First-principles data

B12Y [Fm-3m], temperature: 300 K | r2SCAN | percentage ratio of third-order to harmonic forces under classical thermal sampling: 13 | 100 × τ_4ph⁻¹/τ_total⁻¹ for heat-carrying modes: 2 | tunnelling contribution as a percentage of thermal conductivity: 3
Cu2GaAlTe4 [I-4], at 600 K | r²SCAN+rVV10 | percentage ratio of third-order to harmonic forces under classical thermal sampling: 29 | 100 × τ_4ph⁻¹/τ_total⁻¹ for heat-carrying modes: 27 | tunnelling contribution as a percentage of thermal conductivity: 2
Ba4Mn3O12Sc [R-3m], temperature: 600 K | r²SCAN+U | percentage ratio of third-order to harmonic forces under classical thermal sampling: 24 | 100 × τ_4ph⁻¹/τ_total⁻¹ for heat-carrying modes: 11 | tunnelling contribution as a percentage of thermal conductivity: 19
MnO6PtSr [P312], temperature: 300 K | r2SCAN | percentage ratio of third-order to harmonic forces under classical thermal sampling: 15 | 100 × τ_4ph⁻¹/τ_total⁻¹ for heat-carrying modes: 6 | tunnelling contribution as a percentage of thermal conductivity: 3
Br9Cs3V2 [P6_3/mmc], temperature: 300 K | r²SCAN+U+rVV10 | percentage ratio of third-order to harmonic forces under classical thermal sampling: 25 | 100 × τ_4ph⁻¹/τ_total⁻¹ for heat-carrying modes: 12 | tunnelling contribution as a percentage of thermal conductivity: 27
CuScSe2 [C2/m], temperature: 300 K | r2SCAN | percentage ratio of third-order to harmonic forces under classical thermal sampling: 22 | 100 × τ_4ph⁻¹/τ_total⁻¹ for heat-carrying modes: 10 | tunnelling contribution as a percentage of thermal conductivity: 6
AlNZr3 [Cmcm], temperature: 300 K | r2SCAN | percentage ratio of third-order to harmonic forces under classical thermal sampling: 13 | 100 × τ_4ph⁻¹/τ_total⁻¹ for heat-carrying modes: 3 | tunnelling contribution as a percentage of thermal conductivity: 1
MoFeGe [F-43m], at 600 K | r2SCAN | percentage ratio of third-order to harmonic forces under classical thermal sampling: 15 | 100 × τ_4ph⁻¹/τ_total⁻¹ for heat-carrying modes: 6 | tunnelling contribution as a percentage of thermal conductivity: 1